crystal	case	theory	remark	result
NiCp(NO) adsorbed on Ni/Si-terminated NiSi(111) precovered with 2.6 N(CH3)2 per nm²	1.16 nm² surface supercell	rev-vdW-DF2	the layer rearranges into a higher form than its reference, and a lower one may exist; an adsorbed state may be short-lived	d(Ni–N) in the adsorbate 1.91 Å; d(N–O) in the adsorbate 1.49 Å
sp²-bonded amorphous BN with a single Co interstitial	q = +2, ensemble mean over amorphous models, lowest-energy site in each	DFT-r2SCAN	the glass is a bond-switching model	net atomic charge of Co from Bader analysis 1.14 e; total magnetic moment 3 μ_B
bare monoclinic HfO2(-111)	O atom (bonded to C, and to Hf of the surface; O-C 1.19 Å, O-surface Hf 2.32 Å) of intact adsorbed CoCp(CO)2, coverage 0.76 per nm²	PBEsol ΔSCF on r²SCAN+rVV10 geometries	its lab check passed, but had no case like this	O 1s binding energy (referenced to the vacuum level of the adsorbate-free surface, calibrated to one measured line) 538.21 eV; XPS chemical shift of O 1s from the substrate component 2.56 eV
4H-SiC	Mg-P pair (Mg$_{Si}$–P$_{Si}$), 4H polytype, charge +1, spin 1, on the quasi-cubic site of Si and the quasi-cubic site of Si, about C1 symmetry, nucleus: P with 4 C at 1.75 to 1.83 Å, part of the defect, 3.79 Å from the atom with the most spin	r²SCAN on HSE06 geometries	the isotropic part lacks core polarization	³¹P Fermi contact hyperfine constant -4.33 MHz; ³¹P anisotropic hyperfine coupling constant b (A∥ = a + 2b) 0.40 MHz
transition state for the gas-phase ligand-exchange reaction TaH(CH$_3$)$_2$Cl$_2$ + AlH$_3$ → TaH$_2$(CH$_3$)Cl$_2$ + AlH$_2$(CH$_3$)	elementary reaction 2 of 2 in the spin-singlet route	ωB97X-D3(BJ)	-	distance between the Ta and C atoms whose bond is broken in the reaction 2.53 Å; tantalum-carbon bond order from Mayer analysis for the bond that the reaction breaks 0.42; distance between the Al and H atoms whose bond is broken in the reaction 1.71 Å; aluminum-hydrogen bond order from Mayer analysis for the bond that the reaction breaks 0.36; d(Ta–H) for the bond formed by the reaction 1.89 Å; Mayer bond index of the Ta-H bond that the reaction creates 0.55
molecular O$_2$ interstitial defect in amorphous InGaO (In/Ga = 1/2)	-	DD-PBE0	a learned potential made the glass; not checked against measurements; it may sooner change its charge at most sites; a lower hop is often missed; one hop doesn't show how mobile it is; the sites that gave a value needn't be typical	standard deviation of the lowest single-hop O$_2$ migration barrier over void-adjacent sites in charge state 0 0.91 eV
the aqueous cleavage of the Si-O bond of Si(CH3)(OH)2-OSi(OH)3 (a cluster model of a low-k organosilicate) by HF with H3PO4	3 further explicit waters, etchant at 1 mol/L, its parts already together, associative path	PBE0-D3(BJ)/SMD//B3LYP-D4	this method missed its lab check; the change with temperature is unreliable	log10 of the per-bond transition state theory rate in s⁻¹ at 80 °C with 1 M preformed etchant complex 2.0; log10 of the per-bond transition state theory rate in s⁻¹ at 160 °C with 1 M preformed etchant complex 1.6
the reaction Ir(C2H4)2(Cp)* → Ir(C2H4)2* + (Cp)* on Ir(211)	-	harmonic transition-state theory on RPBE//rev-vdW-DF2	an adsorbate's ring lies on the surface, and has nearly left its metal; the saddle has no imaginary mode on a rigid slab; it probably has a faster way to split	log10 of the forward rate coefficient in s⁻¹ at 200 °C 12.4; log10 of the forward rate coefficient in s⁻¹ at 300 °C 12.4; log10 of the forward rate coefficient in s⁻¹ at 400 °C 12.4
isolated Co adatom on Cu(111) with 0.25 ML of Co substituted into the surface layer	-	DFT-PBEsol	the added element's arrangement is assumed	closest Co separation at the energetically most favourable adsorption site 2.06 Å; adatom z coordinate at its ground-state site, with the clean surface's topmost atom at z = 0 1.62 Å; Bader charge at the lowest-energy site 0.14 e; unsigned Hirshfeld spin moment of the adatom in its ground-state adsorption site 2.15 μ_B
a-InZnO (In:Zn = 5:1)	In atom (bonded to 5 O; 3.88 Å from the defect) at an O vacancy with one H 2.8 Å away (charge -1; as H on metal; the missing O was bonded to 2 In and 1 Zn; the metals nearest to the vacant site are In at 1.8 Å, Zn at 1.9 Å, In at 2.5 Å, Zn at 2.7 Å and In at 3.6 Å)	HSE06 on r²SCAN geometries	such values missed their lab check, which had only other elements; a learned potential made the glass; it may ionize in a larger cell; metals trap two of the electrons, and in HSE06 such forms are almost never as stable as charge +1	C_Q (e²qQ/h) of ¹¹⁵In 243 MHz
adsorbed CH$_2$CCHC(CH$_2$)O on Al-terminated NiAl(100)	-	rev-vdW-DF2	this method missed its lab check	ΔE$_f$ (vs. CH$_4$(g), H$_2$O(g), H$_2$(g)) 3.05 eV
SiH$_3$N(CH$_3$)$_2$ adsorbed on a PtSi(011) slab (axes b < a < c), Si-terminated and precovered with 6.3 Cl per nm²	1.58 nm² surface supercell	optB88-vdW//rev-vdW-DF2	the same calculation in rev-vdW-DF2 missed its lab check on clean surfaces; it binds differently on the clean surface	change in adsorption energy relative to the clean surface (positive = weaker binding) 0.94 eV